At the rev-vdW-DF2 level, O in place of one Si atom 0.3 Å below the Si-terminated C49-TiSi2(021) surface (axes a < c < b, O relaxes off the site) (remark: the real surface would probably be partly covered by its own adatoms) shows a height of the oxygen atom over the uppermost atoms of the pristine surface of 0.07 angstrom, an O offset from the lattice site of 1.97 angstrom, a closest oxygen–silicon contact distance of 1.71 angstrom, a closest oxygen–titanium contact distance of 2.13 angstrom, a Bader net atomic charge Q(O) of -1.42 e and a largest atomic displacement in the host lattice of 0.20 angstrom.

At the HSE06 ΔSCF on r2SCAN geometries level, a-InGaZnO (In:Ga:Zn = 2:1:2) (free of defects) (remark: such values missed their lab check; a learned potential made the glass) shows a change in the mean binding-energy difference O 1s less Ga 2p (relative to crystalline β-Ga2O3, mean over 4 quenched samples) of -0.34 eV, a change in the mean binding-energy difference O 1s less Ga 2p (relative to crystalline β-Ga2O3, lowest of 4 quenched samples) of -0.43 eV, a change in the mean binding-energy difference O 1s less Ga 2p (relative to crystalline β-Ga2O3, highest of 4 quenched samples) of -0.27 eV, a sample-to-sample variation (1σ) of the shift in the average O 1s minus Ga 2p binding-energy separation for 4 quenched samples of 0.07 eV, a change in the mean binding-energy difference O 1s less In 3d (relative to crystalline In2O3, mean over 4 quenched samples) of 0.01 eV and a change in the mean binding-energy difference O 1s less In 3d (relative to crystalline In2O3, lowest of 4 quenched samples) of -0.05 eV.